{"formula": "reactant complex of the gas-phase protolysis SiH3N(CH3)2 + HCOOH → SiH2(N(CH3)2)(OCHO) + H2", "case": "multiplicity: singlet", "xc": "ωB97X-D3(BJ)", "relative entropy at 298 K and 1 bar (vs. separated reactants) [J/(mol K)]": -158.2, "N–H distance for the extra bond between the two reactants [Å]": 1.70, "MBO(N–H) for the additional bond between reactants 1 and 2": 0.12, "sum of Hirshfeld charges on the atoms of the first reactant [e]": 0.11}
{"formula": "tetragonal (P42/nmc) ZrO2 with Si on 6.25% of the cation sites, with the dopants filling adjacent cation planes in turn, normal to the polar phase's c axis", "case": "stress-free, Zr30Si2O64 cell", "xc": "r²SCAN+rVV10", "remark": "not checked against measurements", "average ion-clamped dielectric constant ε∞": 5.00}
{"formula": "the reaction NH2* + NH* → NH3* + N* on Hf/N-terminated HfN(100)", "xc": "r²SCAN+rVV10//rev-vdW-DF2", "remark": "not checked against measurements; the program warned about an electronic state", "energy of reaction with all species adsorbed separately [eV]": 1.51}
{"formula": "amorphous SiO2 film surface with an areal OH density of 4.1/nm²", "case": "tetrakis(tert-butoxo)hafnium adsorbed on a full inhibitor layer of butylphosphonic acid (bound by BuPO3H2 + OH* → PC4H10O3* + H2O; 3.4 per nm²), 1.45 nm² of surface per supercell", "xc": "transition-state theory on optB88-vdW//r²SCAN+rVV10", "remark": "not checked against measurements; crowded by its periodic images; one patch of a glass that a learned potential made; the slab has a lower form; with estimated vibrations", "Arrhenius E_des for intact molecular desorption at 250 °C [eV]": 1.33, "log10 of the rate coefficient for molecular desorption in s⁻¹ at 150 °C": 5.0, "log10 of the rate coefficient for molecular desorption in s⁻¹ at 250 °C": 8.0, "log10 of the rate coefficient for molecular desorption in s⁻¹ at 350 °C": 10.1}
{"formula": "vacancy-compensated Gd-doped Pca2₁ ZrO2, Gd on 12.5% of cation sites and vacancies on 3.12% of O sites", "case": "zero stress, single Zr28Gd4O62 SQS, single domain, axis 1 ∥ long axis, axis 3 ∥ P (fluorite reference)", "xc": "DFT-LDA", "remark": "not checked against measurements; a more distorted form of the stress-free polar phase is lower", "piezoelectric coefficient e33 [C/m2]": -0.87, "piezoelectric coefficient e31 [C/m2]": 2.53, "piezoelectric coefficient e32 [C/m2]": -0.90, "piezoelectric coefficient e15 [C/m2]": 0.20, "piezoelectric coefficient e24 [C/m2]": 1.01}
{"formula": "single Mg dopant replacing a host atom 5.4 Å under the Cu(100) surface", "xc": "rev-vdW-DF2", "remark": "this method missed its lab check on pure metals", "formation energy of substitutional Mg on the Cu site (referenced to the elemental solids) [eV]": -0.13}
{"formula": "adsorbed Al(C2H5)2Cl on Al/Ni-terminated NiAl(110)", "xc": "optB88-vdW//rev-vdW-DF2", "remark": "the same calculation in rev-vdW-DF2 missed its lab check", "adsorption energy E_ads (negative = bound) [eV]": -1.41, "formation energy ΔEf with respect to solid aluminum and gaseous CH4, HCl and H2 [eV]": 0.09}
{"formula": "diamond (C)", "case": "vacancy neighboring oxygen at a substitutional site (Va_C–O_C), charge -1, spin 3/2, about Cs symmetry, nucleus: C with 3 C at 1.49 to 1.50 Å, 4.23 Å from the atom with the most spin, mean of 3 alike", "xc": "r²SCAN on HSE06 geometries", "remark": "the ground state is unsure", "spin density integrated over the atom's Voronoi cell [electrons]": 0.523}
{"formula": "Si–Si bond rupture in aqueous medium with NH3 as the etching species (silicon represented by the cluster Si(SiH3)F2–SiH3)", "case": "microsolvated by 3 extra waters, 1 mol/L etchant, associative route", "xc": "r²SCAN-D4/SMD//B3LYP-D4", "remark": "this method missed its lab check", "ΔG(separated reactants → reactant complex) at 25 °C [kJ mol⁻¹]": 24.6, "Gibbs energy of the first transition state relative to the separated reactants (Si-N forms and Si-O forms, 25 °C) [kJ/mol]": 62.5, "ΔG of the first intermediate (adduct) vs. separated reactants at 25 °C [kJ mol⁻¹]": 34.4, "ΔG‡ of TS2 (Si–Si scission, 25 °C) measured from the separated reactants [kJ mol⁻¹]": 87.0, "Gibbs energy of the 2nd intermediate with respect to the infinitely separated reactants at 25 °C (bond ruptured, new group attached to the centre) [kJ mol⁻¹]": 77.4, "free energy of the product complex with respect to the isolated reactants at 25 °C [kJ mol⁻¹]": -99.6}
{"formula": "Hf0.5Zr0.5O2 in the tetragonal P42/nmc phase", "case": "on a (101) polar-phase template at -3% epitaxial strain, in its own energetically favored orientation, one Hf16Zr16O64 quasirandom configuration", "xc": "r²SCAN+rVV10", "volume per cation [Å3]": 32.51, "average in-plane stress (positive = tensile, negative = compressive) [GPa]": -11.0}
{"formula": "InGaZnO4 with an amorphous structure", "case": "In atom (neighbours O at 2.04, 2.08, 2.14, 2.15 and 2.31 Å; nearest metal Ga at 2.97 Å; 2.53 Å from the defect) at an O vacancy holding two H (charge +1; as two H on metals; the missing O was bonded to 2 In, 1 Ga and 1 Zn; nearest metals Ga at 2.1 Å, In at 2.2 Å, Zn at 2.3 Å, In at 2.5 Å and Zn at 3.2 Å)", "xc": "r2SCAN meta-GGA", "remark": "a learned potential made the glass; the structure isn't a minimum in HSE06; this method's Ga and In couplings were 30 to 70% too small in two measured radicals; the isotropic part lacks core polarization; this form is never the stable one in HSE06", "A_iso(¹¹⁵In) [MHz]": -46.2, "weakest principal hyperfine coupling to the indium-115 nucleus [MHz]": -44.9, "principal value of A(¹¹⁵In) with the second-largest magnitude [MHz]": -45.8, "principal hyperfine parameter Aii of ¹¹⁵In (largest in magnitude) [MHz]": -48.0}
{"formula": "monoclinic HfO2", "sg": "P2_1/c", "case": "interstitial boron (B_i), at the lowest point of the migration energy curve", "xc": "DFT (PBEsol)", "remark": "a rival form or path lies close; not checked against measurements", "relaxation volume ΔV_rel of the +3 charge state, Fermi energy at the valence band edge [Å3]": 4.0, "relaxation volume for q = +3, EF at the CBM [Å3]": 8.4}
{"formula": "Al4Zr5", "sg": "P6_3/mcm", "xc": "rev-vdW-DF2", "enthalpy of formation at 298 K (harmonic approximation) [eV per atom]": -0.425}
{"formula": "aqueous conversion of [HfCl4(H2O)2] (octahedral, singlet) to [HfCl4(H2O)4] (dodecahedral, singlet)", "case": "reaction balanced with liquid water", "xc": "LC-ωPBE-D3(BJ)/SMD//B3LYP-D4 with no outer waters", "remark": "not checked against measurements", "standard ΔG at 25 °C [kJ mol⁻¹]": 40.8}
{"formula": "gaseous C2H3", "case": "name: vinyl radical", "xc": "binary-encounter-Bethe (BEB) theory on Hartree-Fock orbitals with an ωB97M-V threshold", "remark": "not checked against measurements", "total electron impact ionisation cross-section at 70 eV [Å²]": 5.14, "total electron impact ionisation cross-section at 100 eV [Å²]": 4.95, "total electron impact ionisation cross-section at 200 eV [Å²]": 3.87, "total electron impact ionisation cross-section at 500 eV [Å²]": 2.24, "total electron impact ionisation cross-section at 1000 eV [Å²]": 1.35}
{"formula": "amorphous W2C with one W atom replaced by Al", "case": "averaged over sites", "xc": "PBEsol on r²SCAN geometries", "remark": "not checked against measurements; a learned potential made the glass", "formation energy of the substitutional atom, bulk Al and W references [eV]": 0.04}